First-principles data

W3Ge2Si4 in Fmm2; LDA; density of electronic states g(E) within roughly 0.4 eV on either side of the Fermi level: 0.172 states/eV per atom